Relaxed structures from a DFT study of these cases:
- a 2-atom Fe cluster on bare rutile TiO2(110)
- a single Fe adatom on bare rutile TiO2(110)
- a 3-atom Fe cluster on bare rutile TiO2(110)
- a 4-atom Fe cluster on bare rutile TiO2(110)
- a 5-atom Fe cluster on bare rutile TiO2(110)
- a 6-atom Fe cluster on bare rutile TiO2(110)

They can include metastable forms and reference structures, such as a clean host or a free molecule. Learned potentials proposed many of the starting structures, and made any amorphous part.

A slab (Fe3H12O78Ti36, net moment 10 μB), relaxed in r2SCAN+rVV10 with the first 54 atoms held:
129
Lattice="10.9719 0 0 3.3121 10.4601 0 0 0 28.6" pbc="T T F"
H 0.693 0.504 2
H 3.074 2.247 2
H 5.455 3.991 2
H 7.836 5.734 2
H 10.216 7.477 2
H 12.597 9.221 2
H 6.2 1.511 2.433
O 2.484 1.582 2.391
O 4.865 3.325 2.391
H 8.581 3.255 2.433
H 10.962 4.998 2.433
O 7.245 5.068 2.391
H 2.371 6.741 2.433
O 9.626 6.812 2.391
H 4.751 8.485 2.433
O 12.007 8.555 2.391
H 7.132 10.228 2.433
O 3.415 10.298 2.391
O 6.676 0.872 3.001
O 9.057 2.615 3.001
O 11.438 4.358 3.001
O 2.846 6.102 3.001
O 5.227 7.845 3.001
O 7.608 9.588 3.001
Ti 0 0 4.27
Ti 5.486 0 4.27
O 9.032 0.152 4.27
O 4.321 1.591 4.27
Ti 2.381 1.743 4.27
Ti 7.867 1.743 4.27
O 11.413 1.895 4.27
O 6.701 3.335 4.27
Ti 4.761 3.487 4.27
Ti 10.247 3.487 4.27
O 2.821 3.639 4.27
O 9.082 5.078 4.27
Ti 1.656 5.23 4.27
Ti 7.142 5.23 4.27
O 5.202 5.382 4.27
O 11.463 6.822 4.27
Ti 4.037 6.973 4.27
Ti 9.523 6.973 4.27
O 7.583 7.125 4.27
O 2.871 8.565 4.27
Ti 6.417 8.717 4.27
Ti 11.903 8.717 4.27
O 9.964 8.869 4.27
O 5.252 10.308 4.27
O 6.676 0.872 5.538
O 9.057 2.615 5.538
O 11.438 4.358 5.538
O 2.846 6.102 5.538
O 5.227 7.845 5.538
O 7.608 9.588 5.538
O 2.407 1.738 6.307
O 4.784 3.478 6.306
O 7.165 5.219 6.288
O 9.54 6.96 6.309
O 11.916 8.7 6.308
O 3.333 10.45 6.306
Ti 1.217 0.868 7.455
Ti 3.628 2.608 7.454
Ti 6.009 4.369 7.499
O 4.798 5.931 7.545
Ti 8.323 6.072 7.495
O 7.19 7.684 7.548
Ti 10.714 7.813 7.461
Ti 13.118 9.555 7.454
O 8.636 0.698 7.555
Ti 6.71 0.856 7.627
O 4.745 1.026 7.575
O 11.021 2.445 7.555
O 7.121 2.757 7.561
O 2.429 4.191 7.565
Ti 11.45 4.35 7.641
O 9.514 4.511 7.562
Ti 2.871 6.07 7.627
O 11.883 6.253 7.577
O 3.291 8.001 7.566
O 9.567 9.417 7.563
Ti 7.626 9.576 7.642
O 5.674 9.745 7.571
Ti 9.076 2.604 7.663
Ti 5.246 7.838 7.664
O 7.156 5.225 8.799
O 2.396 1.74 8.86
O 4.785 3.487 8.871
O 9.526 6.961 8.872
O 11.917 8.71 8.859
O 3.325 10.456 8.854
O 9.072 2.604 9.545
O 5.249 7.824 9.544
O 6.708 0.859 9.554
O 11.449 4.333 9.557
O 2.875 6.097 9.553
O 7.615 9.57 9.557
Ti 2.409 1.742 10.633
Ti 11.909 8.698 10.635
Ti 3.333 10.453 10.627
Ti 4.773 3.473 10.657
Ti 7.172 5.228 10.711
Ti 9.552 6.973 10.66
Ti 7.876 1.643 10.93
Ti 3.967 6.981 10.929
O 9.087 0.1 10.987
O 4.304 1.615 10.977
O 11.455 1.837 10.983
Ti 10.338 3.464 10.954
O 2.862 3.584 10.987
Ti 1.676 5.215 11.021
O 11.46 6.854 10.979
O 2.863 8.602 10.976
Ti 6.446 8.78 10.954
O 10.017 8.824 10.988
O 5.232 10.334 10.976
Ti 8.813 10.454 11.021
O 6.67 3.311 11.06
O 9.128 5.114 11.059
O 5.193 5.328 11.068
O 7.654 7.126 11.066
O 6.711 0.847 12.085
O 9.061 2.615 12.113
O 11.468 4.325 12.091
O 2.852 6.115 12.084
O 5.251 7.82 12.112
O 7.606 9.598 12.091
Fe 7.911 4.061 12.684
Fe 6.286 6.289 12.682
Fe 7.052 5.142 14.476

A slab (Fe3H12O78Ti36, net moment 8.5 μB), relaxed in r2SCAN+rVV10 with the first 54 atoms held:
129
Lattice="10.9719 0 0 3.3121 10.4601 0 0 0 28.6" pbc="T T F"
H 0.693 0.504 2
H 3.074 2.247 2
H 5.455 3.991 2
H 7.836 5.734 2
H 10.216 7.477 2
H 12.597 9.221 2
H 6.2 1.511 2.433
O 2.484 1.582 2.391
O 4.865 3.325 2.391
H 8.581 3.255 2.433
H 10.962 4.998 2.433
O 7.245 5.068 2.391
H 2.371 6.741 2.433
O 9.626 6.812 2.391
H 4.751 8.485 2.433
O 12.007 8.555 2.391
H 7.132 10.228 2.433
O 3.415 10.298 2.391
O 6.676 0.872 3.001
O 9.057 2.615 3.001
O 11.438 4.358 3.001
O 2.846 6.102 3.001
O 5.227 7.845 3.001
O 7.608 9.588 3.001
Ti 0 0 4.27
Ti 5.486 0 4.27
O 9.032 0.152 4.27
O 4.321 1.591 4.27
Ti 2.381 1.743 4.27
Ti 7.867 1.743 4.27
O 11.413 1.895 4.27
O 6.701 3.335 4.27
Ti 4.761 3.487 4.27
Ti 10.247 3.487 4.27
O 2.821 3.639 4.27
O 9.082 5.078 4.27
Ti 1.656 5.23 4.27
Ti 7.142 5.23 4.27
O 5.202 5.382 4.27
O 11.463 6.822 4.27
Ti 4.037 6.973 4.27
Ti 9.523 6.973 4.27
O 7.583 7.125 4.27
O 2.871 8.565 4.27
Ti 6.417 8.717 4.27
Ti 11.903 8.717 4.27
O 9.964 8.869 4.27
O 5.252 10.308 4.27
O 6.676 0.872 5.538
O 9.057 2.615 5.538
O 11.438 4.358 5.538
O 2.846 6.102 5.538
O 5.227 7.845 5.538
O 7.608 9.588 5.538
O 2.405 1.745 6.293
O 4.768 3.47 6.287
O 7.162 5.222 6.294
O 9.546 6.964 6.306
O 11.924 8.704 6.311
O 3.331 10.447 6.302
Ti 1.247 0.9 7.446
Ti 8.331 6.073 7.436
O 8.644 0.697 7.541
O 7.12 2.762 7.547
Ti 5.911 4.332 7.473
O 7.187 7.665 7.547
Ti 10.731 7.834 7.468
O 9.579 9.41 7.534
Ti 13.128 9.594 7.454
Ti 6.699 0.869 7.567
O 4.743 1.013 7.578
O 11.006 2.442 7.558
Ti 3.611 2.618 7.554
Ti 9.063 2.616 7.649
O 2.422 4.197 7.57
Ti 11.456 4.343 7.625
O 9.501 4.514 7.564
O 4.809 5.946 7.571
O 11.876 6.261 7.566
O 3.291 8.008 7.572
Ti 7.618 9.562 7.562
O 5.686 9.749 7.569
Ti 2.854 6.103 7.657
Ti 5.235 7.844 7.694
O 2.354 1.742 8.809
O 4.789 3.508 8.789
O 7.186 5.213 8.83
O 9.54 6.975 8.866
O 11.918 8.706 8.869
O 3.31 10.438 8.856
O 6.749 0.836 9.525
O 7.668 9.488 9.533
O 9.032 2.602 9.565
O 11.44 4.359 9.552
O 2.828 6.137 9.565
O 5.242 7.869 9.582
O 4.304 1.532 10.598
Ti 7.156 5.29 10.603
Ti 9.534 6.965 10.644
Ti 11.939 8.681 10.648
Ti 3.311 10.423 10.632
Ti 2.314 1.723 10.66
Ti 4.807 3.438 10.737
Ti 8.852 10.369 10.69
O 5.296 5.415 10.847
O 2.787 3.575 10.895
Ti 12.58 5.23 10.92
O 9.041 0.084 11.031
Ti 7.962 1.71 10.965
O 11.379 1.82 10.953
Ti 10.249 3.498 11.026
O 9.097 5.138 10.988
Ti 4.07 6.919 11.017
O 11.456 6.851 11.038
O 7.647 7.126 11.029
O 2.839 8.556 11.033
Ti 6.4 8.721 11.05
O 10.014 8.841 11.012
O 5.187 10.312 10.96
O 6.785 3.452 11.108
O 6.513 1.058 12.085
O 9.056 2.598 12.115
O 11.48 4.322 12.088
O 3.006 5.808 12.129
O 5.242 7.828 12.115
O 7.54 9.827 12.08
Fe 4.213 1.346 12.579
Fe 3.581 3.809 12.748
Fe 6.002 2.843 12.872

A slab (Fe3H12O78Ti36, net moment 8.9 μB), relaxed in r2SCAN+rVV10 with the first 54 atoms held:
129
Lattice="10.9719 0 0 3.3121 10.4601 0 0 0 28.6" pbc="T T F"
H 0.693 0.504 2
H 3.074 2.247 2
H 5.455 3.991 2
H 7.836 5.734 2
H 10.216 7.477 2
H 12.597 9.221 2
H 6.2 1.511 2.433
O 2.484 1.582 2.391
O 4.865 3.325 2.391
H 8.581 3.255 2.433
H 10.962 4.998 2.433
O 7.245 5.068 2.391
H 2.371 6.741 2.433
O 9.626 6.812 2.391
H 4.751 8.485 2.433
O 12.007 8.555 2.391
H 7.132 10.228 2.433
O 3.415 10.298 2.391
O 6.676 0.872 3.001
O 9.057 2.615 3.001
O 11.438 4.358 3.001
O 2.846 6.102 3.001
O 5.227 7.845 3.001
O 7.608 9.588 3.001
Ti 0 0 4.27
Ti 5.486 0 4.27
O 9.032 0.152 4.27
O 4.321 1.591 4.27
Ti 2.381 1.743 4.27
Ti 7.867 1.743 4.27
O 11.413 1.895 4.27
O 6.701 3.335 4.27
Ti 4.761 3.487 4.27
Ti 10.247 3.487 4.27
O 2.821 3.639 4.27
O 9.082 5.078 4.27
Ti 1.656 5.23 4.27
Ti 7.142 5.23 4.27
O 5.202 5.382 4.27
O 11.463 6.822 4.27
Ti 4.037 6.973 4.27
Ti 9.523 6.973 4.27
O 7.583 7.125 4.27
O 2.871 8.565 4.27
Ti 6.417 8.717 4.27
Ti 11.903 8.717 4.27
O 9.964 8.869 4.27
O 5.252 10.308 4.27
O 6.676 0.872 5.538
O 9.057 2.615 5.538
O 11.438 4.358 5.538
O 2.846 6.102 5.538
O 5.227 7.845 5.538
O 7.608 9.588 5.538
O 2.399 1.731 6.304
O 4.779 3.475 6.309
O 7.158 5.216 6.301
O 9.551 6.968 6.3
O 11.926 8.707 6.298
O 3.331 10.447 6.3
Ti 1.195 0.834 7.448
Ti 8.374 6.107 7.431
Ti 3.574 2.611 7.46
Ti 5.983 4.339 7.465
O 4.816 5.922 7.541
O 7.194 7.67 7.543
Ti 10.764 7.865 7.503
Ti 13.089 9.559 7.514
O 8.64 0.707 7.554
Ti 6.678 0.864 7.639
O 4.734 1.029 7.562
O 11.018 2.44 7.556
Ti 9.089 2.597 7.58
O 7.117 2.779 7.553
O 2.429 4.176 7.551
O 9.503 4.517 7.555
Ti 2.859 6.089 7.64
O 11.883 6.254 7.576
Ti 5.251 7.822 7.581
O 3.302 7.997 7.566
O 9.568 9.416 7.564
O 5.671 9.742 7.568
Ti 11.446 4.354 7.687
Ti 7.622 9.581 7.688
O 0.03 0.006 8.837
O 9.513 6.952 8.832
O 11.924 8.716 8.816
O 2.405 1.745 8.86
O 4.773 3.48 8.86
O 7.151 5.221 8.856
O 6.66 0.889 9.535
O 9.057 2.638 9.522
O 2.882 6.046 9.535
O 5.276 7.803 9.523
O 11.462 4.342 9.567
O 7.625 9.581 9.568
Ti 0.047 0.013 10.636
Ti 2.408 1.743 10.64
Ti 4.762 3.465 10.642
Ti 7.163 5.224 10.635
Ti 9.503 6.938 10.615
Ti 11.856 8.658 10.728
O 9.099 0.16 10.845
Ti 7.883 1.847 10.812
Ti 4.163 6.926 10.814
O 2.92 8.597 10.842
O 11.389 6.792 10.913
O 9.938 8.778 10.921
O 4.34 1.624 11.015
O 11.487 1.87 10.971
O 6.677 3.355 11.004
Ti 10.28 3.473 11.031
O 2.88 3.617 11.02
O 9.046 5.075 10.987
Ti 1.665 5.225 11.017
O 5.236 5.322 11.01
O 7.59 7.061 10.994
Ti 6.435 8.724 11.03
O 5.273 10.356 10.964
Ti 8.818 10.441 11.019
O 6.87 0.706 12.104
O 9.081 2.514 12.055
O 11.459 4.359 12.104
O 2.768 6.307 12.102
O 5.157 7.872 12.056
O 7.635 9.581 12.105
Fe 13.453 8.176 12.734
Fe 11.875 10.322 12.733
Fe 13.08 9.554 14.508

A slab (Fe3H12O78Ti36, net moment 8.5 μB), relaxed in r2SCAN+rVV10 with the first 54 atoms held:
129
Lattice="10.9719 0 0 3.3121 10.4601 0 0 0 28.6" pbc="T T F"
H 0.693 0.504 2
H 3.074 2.247 2
H 5.455 3.991 2
H 7.836 5.734 2
H 10.216 7.477 2
H 12.597 9.221 2
H 6.2 1.511 2.433
O 2.484 1.582 2.391
O 4.865 3.325 2.391
H 8.581 3.255 2.433
H 10.962 4.998 2.433
O 7.245 5.068 2.391
H 2.371 6.741 2.433
O 9.626 6.812 2.391
H 4.751 8.485 2.433
O 12.007 8.555 2.391
H 7.132 10.228 2.433
O 3.415 10.298 2.391
O 6.676 0.872 3.001
O 9.057 2.615 3.001
O 11.438 4.358 3.001
O 2.846 6.102 3.001
O 5.227 7.845 3.001
O 7.608 9.588 3.001
Ti 0 0 4.27
Ti 5.486 0 4.27
O 9.032 0.152 4.27
O 4.321 1.591 4.27
Ti 2.381 1.743 4.27
Ti 7.867 1.743 4.27
O 11.413 1.895 4.27
O 6.701 3.335 4.27
Ti 4.761 3.487 4.27
Ti 10.247 3.487 4.27
O 2.821 3.639 4.27
O 9.082 5.078 4.27
Ti 1.656 5.23 4.27
Ti 7.142 5.23 4.27
O 5.202 5.382 4.27
O 11.463 6.822 4.27
Ti 4.037 6.973 4.27
Ti 9.523 6.973 4.27
O 7.583 7.125 4.27
O 2.871 8.565 4.27
Ti 6.417 8.717 4.27
Ti 11.903 8.717 4.27
O 9.964 8.869 4.27
O 5.252 10.308 4.27
O 6.676 0.872 5.538
O 9.057 2.615 5.538
O 11.438 4.358 5.538
O 2.846 6.102 5.538
O 5.227 7.845 5.538
O 7.608 9.588 5.538
O 2.386 1.736 6.306
O 4.775 3.481 6.304
O 7.157 5.227 6.309
O 9.541 6.97 6.306
O 11.918 8.714 6.304
O 3.331 10.454 6.297
Ti 3.56 2.595 7.44
Ti 10.754 7.854 7.445
Ti 1.172 0.841 7.51
O 4.74 1.033 7.549
Ti 5.962 4.348 7.46
Ti 8.352 6.106 7.46
Ti 13.144 9.604 7.506
O 8.627 0.7 7.552
Ti 6.687 0.861 7.586
O 11.022 2.452 7.57
Ti 9.07 2.614 7.636
O 7.113 2.782 7.553
O 2.426 4.182 7.567
O 9.494 4.524 7.559
O 4.81 5.924 7.555
Ti 2.857 6.098 7.604
O 11.883 6.266 7.557
O 7.199 7.675 7.562
O 3.289 7.996 7.556
O 9.571 9.419 7.572
O 5.674 9.745 7.559
Ti 11.446 4.355 7.665
Ti 5.243 7.838 7.659
Ti 7.613 9.591 7.659
O 2.432 1.711 8.849
O 3.313 10.451 8.815
O 4.778 3.484 8.855
O 7.153 5.233 8.856
O 9.535 6.963 8.858
O 11.922 8.696 8.851
O 6.667 0.9 9.533
O 9.049 2.623 9.532
O 2.864 6.101 9.536
O 5.255 7.839 9.54
O 11.423 4.388 9.553
O 7.591 9.6 9.565
Ti 2.445 1.732 10.634
Ti 4.758 3.492 10.631
Ti 7.15 5.262 10.634
Ti 9.538 6.976 10.635
Ti 11.931 8.669 10.635
Ti 10.949 0.162 10.734
Ti 7.758 1.798 10.831
O 11.524 1.97 10.868
Ti 4.027 6.896 10.894
O 8.97 0.086 10.951
O 4.346 1.648 10.996
O 6.691 3.397 10.995
Ti 10.263 3.533 10.988
O 2.871 3.605 10.967
O 9.042 5.108 11.004
Ti 1.663 5.218 11.009
O 5.247 5.353 10.987
O 11.428 6.839 10.989
O 7.609 7.097 10.992
O 2.849 8.575 10.991
Ti 6.464 8.73 10.98
O 9.995 8.818 10.963
Ti 8.833 10.443 11.032
O 5.239 10.384 11.094
O 6.741 0.869 12.07
O 9.135 2.485 12.094
O 11.438 4.357 12.093
O 2.865 6.107 12.062
O 5.17 7.905 12.11
O 7.624 9.581 12.096
Fe 3.854 9.239 12.685
Fe 9.541 0.723 12.806
Fe 13.58 9.827 14.46

A slab (Fe3H12O78Ti36, net moment 8.7 μB), relaxed in PBEsol with the first 54 atoms held:
129
Lattice="10.9719 0 0 3.3121 10.4601 0 0 0 28.6" pbc="T T F"
H 0.693 0.504 2
H 3.074 2.247 2
H 5.455 3.991 2
H 7.836 5.734 2
H 10.216 7.477 2
H 12.597 9.221 2
H 6.2 1.511 2.433
O 2.484 1.582 2.391
O 4.865 3.325 2.391
H 8.581 3.255 2.433
H 10.962 4.998 2.433
O 7.245 5.068 2.391
H 2.371 6.741 2.433
O 9.626 6.812 2.391
H 4.751 8.485 2.433
O 12.007 8.555 2.391
H 7.132 10.228 2.433
O 3.415 10.298 2.391
O 6.676 0.872 3.001
O 9.057 2.615 3.001
O 11.438 4.358 3.001
O 2.846 6.102 3.001
O 5.227 7.845 3.001
O 7.608 9.588 3.001
Ti 0 0 4.27
Ti 5.486 0 4.27
O 9.032 0.152 4.27
O 4.321 1.591 4.27
Ti 2.381 1.743 4.27
Ti 7.867 1.743 4.27
O 11.413 1.895 4.27
O 6.701 3.335 4.27
Ti 4.761 3.487 4.27
Ti 10.247 3.487 4.27
O 2.821 3.639 4.27
O 9.082 5.078 4.27
Ti 1.656 5.23 4.27
Ti 7.142 5.23 4.27
O 5.202 5.382 4.27
O 11.463 6.822 4.27
Ti 4.037 6.973 4.27
Ti 9.523 6.973 4.27
O 7.583 7.125 4.27
O 2.871 8.565 4.27
Ti 6.417 8.717 4.27
Ti 11.903 8.717 4.27
O 9.964 8.869 4.27
O 5.252 10.308 4.27
O 6.676 0.872 5.538
O 9.057 2.615 5.538
O 11.438 4.358 5.538
O 2.846 6.102 5.538
O 5.227 7.845 5.538
O 7.608 9.588 5.538
O 2.41 1.744 6.297
O 4.771 3.468 6.294
O 7.162 5.221 6.302
O 9.548 6.962 6.313
O 11.926 8.701 6.318
O 3.332 10.443 6.308
Ti 1.252 0.893 7.436
Ti 8.337 6.061 7.439
O 8.646 0.697 7.54
O 7.121 2.761 7.549
Ti 5.913 4.327 7.486
O 7.189 7.664 7.548
Ti 10.741 7.819 7.47
O 9.58 9.409 7.531
Ti 13.135 9.582 7.461
Ti 6.707 0.859 7.573
O 4.742 1.012 7.583
O 11.005 2.438 7.555
Ti 3.629 2.612 7.557
Ti 9.063 2.612 7.645
O 2.423 4.195 7.568
Ti 11.465 4.332 7.637
O 9.505 4.513 7.565
O 4.813 5.946 7.574
O 11.877 6.257 7.567
O 3.293 8.007 7.574
Ti 7.626 9.551 7.557
O 5.69 9.751 7.57
Ti 2.86 6.094 7.666
Ti 5.24 7.842 7.701
O 2.348 1.745 8.812
O 4.782 3.511 8.796
O 7.193 5.21 8.839
O 9.544 6.974 8.87
O 11.92 8.703 8.872
O 3.313 10.436 8.86
O 6.758 0.83 9.52
O 7.674 9.477 9.534
O 9.03 2.596 9.565
O 11.446 4.354 9.553
O 2.829 6.136 9.563
O 5.248 7.873 9.582
O 4.303 1.525 10.597
Ti 2.323 1.714 10.643
Ti 7.167 5.287 10.615
Ti 9.542 6.962 10.647
Ti 3.318 10.423 10.635
Ti 11.948 8.679 10.652
Ti 8.862 10.355 10.685
Ti 4.816 3.452 10.758
O 5.307 5.414 10.844
O 2.778 3.559 10.911
Ti 12.588 5.235 10.942
O 9.05 0.08 11.036
Ti 7.973 1.707 10.965
O 11.391 1.817 10.956
Ti 10.259 3.497 11.018
O 9.106 5.135 10.989
Ti 4.078 6.922 11.017
O 11.462 6.851 11.049
O 7.654 7.119 11.038
O 2.847 8.553 11.036
O 10.023 8.836 11.02
O 5.198 10.315 10.971
O 6.78 3.443 11.138
Ti 6.415 8.725 11.052
O 6.524 1.045 12.082
O 9.073 2.592 12.107
O 11.473 4.329 12.087
O 3.022 5.797 12.116
O 5.249 7.827 12.11
O 7.55 9.835 12.072
Fe 4.305 1.365 12.553
Fe 3.629 3.755 12.682
Fe 6.014 2.799 12.876

A slab (Fe3H12O78Ti36, net moment 8.8 μB), relaxed in rev-vdW-DF2 with the first 54 atoms held:
129
Lattice="10.9719 0 0 3.3121 10.4601 0 0 0 28.6" pbc="T T F"
H 0.693 0.504 2
H 3.074 2.247 2
H 5.455 3.991 2
H 7.836 5.734 2
H 10.216 7.477 2
H 12.597 9.221 2
H 6.2 1.511 2.433
O 2.484 1.582 2.391
O 4.865 3.325 2.391
H 8.581 3.255 2.433
H 10.962 4.998 2.433
O 7.245 5.068 2.391
H 2.371 6.741 2.433
O 9.626 6.812 2.391
H 4.751 8.485 2.433
O 12.007 8.555 2.391
H 7.132 10.228 2.433
O 3.415 10.298 2.391
O 6.676 0.872 3.001
O 9.057 2.615 3.001
O 11.438 4.358 3.001
O 2.846 6.102 3.001
O 5.227 7.845 3.001
O 7.608 9.588 3.001
Ti 0 0 4.27
Ti 5.486 0 4.27
O 9.032 0.152 4.27
O 4.321 1.591 4.27
Ti 2.381 1.743 4.27
Ti 7.867 1.743 4.27
O 11.413 1.895 4.27
O 6.701 3.335 4.27
Ti 4.761 3.487 4.27
Ti 10.247 3.487 4.27
O 2.821 3.639 4.27
O 9.082 5.078 4.27
Ti 1.656 5.23 4.27
Ti 7.142 5.23 4.27
O 5.202 5.382 4.27
O 11.463 6.822 4.27
Ti 4.037 6.973 4.27
Ti 9.523 6.973 4.27
O 7.583 7.125 4.27
O 2.871 8.565 4.27
Ti 6.417 8.717 4.27
Ti 11.903 8.717 4.27
O 9.964 8.869 4.27
O 5.252 10.308 4.27
O 6.676 0.872 5.538
O 9.057 2.615 5.538
O 11.438 4.358 5.538
O 2.846 6.102 5.538
O 5.227 7.845 5.538
O 7.608 9.588 5.538
O 2.412 1.74 6.307
O 4.776 3.47 6.306
O 7.161 5.216 6.314
O 9.55 6.958 6.323
O 11.928 8.698 6.328
O 3.334 10.439 6.317
Ti 1.239 0.903 7.456
Ti 5.909 4.339 7.512
Ti 8.326 6.078 7.459
Ti 10.726 7.839 7.492
O 9.582 9.407 7.55
Ti 13.121 9.597 7.481
O 8.647 0.694 7.563
Ti 6.696 0.872 7.597
O 4.742 1.012 7.599
O 11.009 2.435 7.579
Ti 3.614 2.633 7.57
O 7.122 2.761 7.572
O 2.425 4.192 7.586
O 9.505 4.513 7.59
O 4.816 5.943 7.601
O 11.879 6.257 7.591
O 7.19 7.661 7.573
O 3.294 8.005 7.6
Ti 7.616 9.566 7.593
O 5.687 9.75 7.594
Ti 9.061 2.619 7.691
Ti 11.454 4.348 7.665
Ti 2.853 6.107 7.698
Ti 5.234 7.848 7.746
O 2.354 1.743 8.845
O 4.784 3.502 8.837
O 7.196 5.205 8.875
O 9.543 6.972 8.903
O 11.918 8.703 8.905
O 3.314 10.435 8.891
O 6.748 0.831 9.558
O 9.031 2.603 9.604
O 11.448 4.357 9.593
O 2.83 6.131 9.604
O 5.247 7.874 9.625
O 7.677 9.487 9.571
O 4.303 1.526 10.681
Ti 2.317 1.717 10.676
Ti 7.166 5.278 10.658
Ti 9.54 6.961 10.689
Ti 11.944 8.681 10.694
Ti 3.318 10.417 10.675
Ti 8.865 10.364 10.75
Ti 4.809 3.452 10.806
O 5.301 5.412 10.887
Ti 7.961 1.709 11.027
O 11.389 1.819 11
O 2.783 3.564 10.959
O 9.106 5.129 11.042
Ti 12.587 5.232 10.987
O 5.202 10.312 11.014
O 9.049 0.081 11.08
Ti 10.257 3.495 11.084
O 11.463 6.846 11.095
Ti 4.072 6.924 11.081
O 7.65 7.117 11.084
O 2.849 8.548 11.085
Ti 6.419 8.722 11.115
O 10.02 8.836 11.075
O 6.773 3.432 11.187
O 6.542 1.027 12.145
O 7.553 9.821 12.146
O 9.071 2.59 12.178
O 11.481 4.322 12.156
O 3.013 5.812 12.186
O 5.252 7.823 12.183
Fe 4.258 1.368 12.669
Fe 3.605 3.763 12.785
Fe 5.995 2.796 12.983

A slab (Fe3H12O78Ti36, net moment 8.7 μB), relaxed in PBEsol with the first 54 atoms held:
129
Lattice="10.9719 0 0 3.3121 10.4601 0 0 0 28.6" pbc="T T F"
H 0.693 0.504 2
H 3.074 2.247 2
H 5.455 3.991 2
H 7.836 5.734 2
H 10.216 7.477 2
H 12.597 9.221 2
H 6.2 1.511 2.433
O 2.484 1.582 2.391
O 4.865 3.325 2.391
H 8.581 3.255 2.433
H 10.962 4.998 2.433
O 7.245 5.068 2.391
H 2.371 6.741 2.433
O 9.626 6.812 2.391
H 4.751 8.485 2.433
O 12.007 8.555 2.391
H 7.132 10.228 2.433
O 3.415 10.298 2.391
O 6.676 0.872 3.001
O 9.057 2.615 3.001
O 11.438 4.358 3.001
O 2.846 6.102 3.001
O 5.227 7.845 3.001
O 7.608 9.588 3.001
Ti 0 0 4.27
Ti 5.486 0 4.27
O 9.032 0.152 4.27
O 4.321 1.591 4.27
Ti 2.381 1.743 4.27
Ti 7.867 1.743 4.27
O 11.413 1.895 4.27
O 6.701 3.335 4.27
Ti 4.761 3.487 4.27
Ti 10.247 3.487 4.27
O 2.821 3.639 4.27
O 9.082 5.078 4.27
Ti 1.656 5.23 4.27
Ti 7.142 5.23 4.27
O 5.202 5.382 4.27
O 11.463 6.822 4.27
Ti 4.037 6.973 4.27
Ti 9.523 6.973 4.27
O 7.583 7.125 4.27
O 2.871 8.565 4.27
Ti 6.417 8.717 4.27
Ti 11.903 8.717 4.27
O 9.964 8.869 4.27
O 5.252 10.308 4.27
O 6.676 0.872 5.538
O 9.057 2.615 5.538
O 11.438 4.358 5.538
O 2.846 6.102 5.538
O 5.227 7.845 5.538
O 7.608 9.588 5.538
O 2.399 1.735 6.311
O 4.778 3.478 6.316
O 7.155 5.217 6.308
O 9.55 6.97 6.305
O 11.925 8.709 6.302
O 3.331 10.45 6.304
Ti 8.387 6.089 7.434
Ti 1.209 0.818 7.45
Ti 3.588 2.593 7.465
Ti 5.996 4.322 7.47
O 4.814 5.925 7.542
O 7.191 7.671 7.548
Ti 10.777 7.847 7.501
Ti 13.106 9.543 7.513
O 8.64 0.707 7.555
Ti 6.688 0.852 7.645
O 4.735 1.03 7.563
O 11.018 2.443 7.56
Ti 9.098 2.584 7.583
O 7.117 2.779 7.551
O 2.428 4.179 7.554
O 9.502 4.516 7.556
Ti 2.869 6.075 7.646
O 11.884 6.256 7.578
Ti 5.26 7.81 7.583
O 3.3 7.999 7.567
O 9.567 9.419 7.567
O 5.672 9.743 7.569
Ti 11.457 4.343 7.691
Ti 7.631 9.569 7.692
O 0.03 0.008 8.837
O 9.512 6.953 8.83
O 11.924 8.717 8.817
O 2.406 1.747 8.863
O 4.774 3.481 8.865
O 7.15 5.22 8.859
O 6.66 0.895 9.538
O 9.052 2.634 9.523
O 2.887 6.048 9.539
O 5.268 7.803 9.525
O 11.462 4.344 9.568
O 7.625 9.584 9.568
Ti 0.048 0.018 10.636
Ti 2.408 1.747 10.644
Ti 4.761 3.469 10.648
Ti 7.162 5.226 10.639
Ti 9.499 6.939 10.614
Ti 11.845 8.654 10.715
O 9.099 0.155 10.847
Ti 7.883 1.855 10.823
Ti 4.166 6.929 10.826
O 2.913 8.602 10.843
O 11.388 6.795 10.906
O 9.936 8.78 10.912
O 4.34 1.628 11.024
O 11.489 1.874 10.977
O 6.676 3.358 11.02
Ti 10.281 3.477 11.028
O 2.881 3.62 11.029
O 9.043 5.077 10.99
Ti 1.668 5.23 11.019
O 5.236 5.325 11.026
O 7.588 7.063 10.996
Ti 6.436 8.729 11.028
O 5.274 10.361 10.972
Ti 8.819 10.448 11.02
O 6.878 0.693 12.107
O 9.086 2.522 12.054
O 11.458 4.365 12.101
O 2.754 6.325 12.106
O 5.162 7.879 12.056
O 7.637 9.582 12.101
Fe 13.435 8.186 12.693
Fe 11.874 10.306 12.695
Fe 12.905 9.429 14.439
